Calculated properties

We ran r2SCAN shifted to the HSE06 gap on rhombohedral TmEr3Li4S8 (space group R-3m, #166) (remark: 4f levels left out) and found that its lowest photon energy with direct absorption coefficient α_dir ≥ 1 μm⁻¹ is 3.98 eV, its calculated absorption onset relative to the band gap is 1.05 eV, its lowest photon energy with direct absorption coefficient α_dir ≥ 10 μm⁻¹ is 4.03 eV, its linear absorption coefficient (direct transitions, 589 nm) is 0.00 per μm and its limiting efficiency of a 0.5-micrometre-thick solar cell based on the direct absorption spectrum is 0.0 %. We ran DFT-r2SCAN on Ni2MnGe (space group P4/mmm) and found that its resistivity–mean free path product along the worst axis is 26.0 ×10⁻¹⁶ Ω m². When CuZnSb2 (space group P-3m1) is calculated with DFT-r2SCAN, the n(Sb 5p) per atom summed over filled states is 3.7 and the EF-referenced center of mass of the occupied Sb 5p partial DOS is -3.37 eV. When tetragonal Y3Sb2As (space group I4/mmm, #139) is calculated with r2SCAN+rVV10, the interband part of Im ε(ω) at a photon energy of 0.5 eV is 5.4, the interband part of Im ε(ω) at a photon energy of 0.75 eV is 2.7, the interband part of Im ε(ω) at a photon energy of 1 eV is 7.3, the interband part of Im ε(ω) at a photon energy of 1.25 eV is 14, the interband part of Im ε(ω) at a photon energy of 1.5 eV is 13 and the interband part of Im ε(ω) at a photon energy of 2 eV is 11. When tetragonal ZrBa3S5 (space group I4/mcm, #140) is calculated with r2SCAN with spin–orbit coupling, the Eg (r2SCAN+SOC) is 1.84 eV. We ran DFT-r2SCAN on triclinic Ga3Ba3N5 (space group P-1, #2) and found that its electron band mass is 0.26 m_e. We ran DFT-r2SCAN on orthorhombic CoCrAs2 (space group Pmn21, #31) and found that its formation energy per atom is -0.26 eV per atom. When orthorhombic GaCoLa (space group Pnma, #62) is calculated with DFT-r2SCAN, the Co NQCC (absolute value) is 24.3 MHz, the highest NQR transition frequency for Co is 5.20 MHz, the principal component of the electric field gradient at the gallium site is -4.22 ×10²¹ V/m², the Ga quadrupolar asymmetry parameter ηQ is 0.59, the Ga NQCC (absolute value) is 17.5 MHz and the highest NQR transition frequency for Ga is 9.22 MHz. We ran DFT-r2SCAN on monoclinic Pt3FeTi (space group C2/c, #15) and found that its average volume per atom is 14.8 Å^3/atom. We ran r2SCAN+rVV10 on KCuPu2Cl8 (space group P-1) and found that its formation energy per atom is -2.12 eV per atom. When Ca5PtGa2 (space group I4/mcm) is calculated with DFT-r2SCAN, the interstitial electron count per f.u. is 0.04. We ran r2SCAN+rVV10 on monoclinic C9H12INO3 (space group P21, #4) and found that its elastic constant C11 is 25.1 GPa, its elastic constant C12 is 17.7 GPa, its elastic constant C13 is 11.3 GPa, its elastic constant C22 is 26.2 GPa, its elastic constant C23 is 12.6 GPa and its elastic constant C33 is 17.2 GPa. We ran r2SCAN+rVV10 on Cs2SiOS2 (space group P-1) and found that its electron band mass is 0.45 m_e. We ran r2SCAN+U on Sr3CrTa2O9 (space group P-3m1) and found that its Sr 4d PDOS at EF (states/eV/Sr atom) is 0.029, its Cr 3d PDOS at EF (states/eV/Cr atom) is 0.29, its Ta 5d PDOS at EF (states/eV/Ta atom) is 0.59 and its O 2p PDOS at EF (states/eV/O atom) is 0.027. When orthorhombic CrZnMg14O16 (space group Pmmm, #47) is calculated with r2SCAN+U shifted to the HSE06 gap, the calculated absorption onset relative to the band gap is 0.88 eV, the lowest photon energy with direct absorption coefficient α_dir ≥ 10 μm⁻¹ is 2.93 eV, the linear absorption coefficient (direct transitions, 589 nm) is 0.00 per μm and the limiting efficiency of a 0.5-micrometre-thick solar cell based on the direct absorption spectrum is 2.6 %. When CoIn (space group P6/mmm) is calculated with DFT-r2SCAN, the interband part of Im ε(ω) at a photon energy of 3 eV is 9.4 and the interband part of Im ε(ω) at a photon energy of 5 eV is 9.9. When monoclinic Re2ThK2N6 (space group C2/m, #12) is calculated with DFT-r2SCAN, the DOS effective mass md* of the conduction band is 2.2 m_e, the NC (300 K) is 8.1e+19 cm⁻³, the energy distance from the lowest conduction band to the next is 0.92 eV, the hole effective mass is 1.9 m_e, the valence-band density-of-states effective mass is 3.6 m_e and the effective density of states in the valence band at 300 K is 1.7e+20 cm⁻³. We ran r2SCAN+rVV10 on rhombohedral HgPbBr2 (space group R-3m, #166) and found that its energy offset between the first and second valence bands is 1.69 eV. We ran DFT-r2SCAN on orthorhombic Au6Cu5As (space group Immm, #71) and found that its interband part of Im ε(ω) at a photon energy of 3 eV is 9.5 and its interband part of Im ε(ω) at a photon energy of 5 eV is 5.6. We ran DFT-HSE06 on monoclinic C14H16O2 (space group P21, #4) and found that its calculated minimum vertical gap between the valence and conduction bands is 5.16 eV and its bandgap calculated with spin–orbit coupling (SOC) is 5.16 eV. We ran r2SCAN+rVV10 on hexagonal Mo3WSe2S6 (space group P-6m2, #187) and found that its E above hull is 10 meV per atom, its energy of cohesion is 5.09 eV per atom, its ρ_calc is 6.09 g/cm³ and its formation energy with SOC is -0.896 eV per atom. We ran DFT-r2SCAN on Ti8Si (space group I4/mmm) and found that its average volume of titanium atoms by Bader partitioning is 15.5 Å³ and its average volume of silicon atoms by Bader partitioning is 23.7 Å³. When tetragonal Ir9Zr2Mg (space group P4/mmm, #123) is calculated with DFT-r2SCAN, the average volume of magnesium atoms by Bader partitioning is 4.7 Å³, the average volume of zirconium atoms by Bader partitioning is 10.8 Å³ and the average volume of iridium atoms by Bader partitioning is 17.3 Å³. When tetragonal PtV8 (space group I4/mmm, #139) is calculated with DFT-r2SCAN, the N(EF) is 0.99 per eV per atom. When HfMn2Si2 (space group I4/mmm) is calculated with DFT-r2SCAN, the saturation magnetization is 0.71 T and the spin polarization P at the Fermi energy is -10 %. When tetragonal Zn4CuPt3La2 (space group P-4m2, #115) is calculated with DFT-r2SCAN, the total DOS at the Fermi energy calculated with SOC is 0.52 per eV per atom and the binding energy per atom relative to free atoms (SOC included) is 4.01 eV per atom. We ran DFT-r2SCAN on trigonal GaKGeO4 (space group P31c, #159) and found that its in-plane (ab) electron effective mass is 0.41 m_e and its effective mass of electrons along the crystallographic c axis is 0.45 m_e. When orthorhombic GaNiV4 (space group Cmmm, #65) is calculated with DFT-r2SCAN, the formation energy per atom is -0.24 eV per atom. We ran r2SCAN+U on tetragonal MoVAlO6 (space group P42nm, #102) and found that its V NQCC (absolute value) is 6.75 MHz, its highest NQR transition frequency for V is 1.45 MHz, its principal component of the electric field gradient at the molybdenum site is -4.29 ×10²¹ V/m², its Mo quadrupolar asymmetry parameter ηQ is 0.99, its Mo NQCC (absolute value) is 2.28 MHz and its highest NQR transition frequency for Mo is 0.604 MHz. We ran r2SCAN+rVV10 on triclinic C8H18BrNO2SZn (space group P-1, #2) and found that its shortest H–C distance is 1.09 Å, its shortest C–O distance is 1.27 Å, its shortest N–C distance is 1.34 Å, its shortest O–S distance is 1.54 Å, its shortest Zn–O distance is 1.97 Å and its shortest Zn–Br distance is 2.41 Å. When tetragonal Ga6ZrHf (space group P4/mmm, #123) is calculated with DFT-r2SCAN, the L* value is 80, the a* (CIELAB colour) is 5, the b* value is -3 and the chroma C* is 5. We ran DFT-r2SCAN on tetragonal Ag6MgGe (space group P4/mmm, #123) and found that its n(Ag 4d) per atom summed over filled states is 9.9, its EF-referenced center of mass of the occupied Ag 4d partial DOS is -5.08 eV, its n(Ge 4s) per atom summed over filled states is 1.8, its EF-referenced center of mass of the occupied Ge 4s partial DOS is -8.28 eV, its n(Ge 4p) per atom summed over filled states is 3.3 and its EF-referenced center of mass of the occupied Ge 4p partial DOS is -3.21 eV.